surface step Al(CH$_3$)$_2$Cl* + CuI* → Al(CH$_3$)$_2$ClI* + Cu* on the Al/Cu-terminated (001) surface of η2-CuAl, indexed with b < c < a by r2SCAN+rVV10//rev-vdW-DF2 (remark: this method puts whole depositions too far uphill) -> reaction energy at infinite separation of the adsorbed species 0.96 eV
the reaction C2H6* → C2H5* + H* on Si-terminated HfSi(210) (axes b < c < a) by r2SCAN+rVV10//rev-vdW-DF2 (remark: not checked against measurements) -> reaction energy at infinite separation of the adsorbed species 0.66 eV